{"compound": "HfO2", "space_group": "Pca21", "system": "Mg on Hf's site next to Mg on Hf's site, charge -1, spin 1/2, about C1 symmetry, nucleus: Mg with 7 O at 1.95 to 2.35 Å, part of the defect, 2.06 Å from the atom with the most spin", "method": "HSE06 hybrid DFT", "remark": "this charge is never the stable one; the electron may be partly the host's own; the isotropic part lacks core polarization", "smallest-magnitude principal value of the ²⁵Mg hyperfine tensor [MHz]": 0.41, "intermediate-magnitude principal value of the ²⁵Mg hyperfine tensor [MHz]": 1.24, "²⁵Mg principal hyperfine coupling constant of largest magnitude [MHz]": 1.35}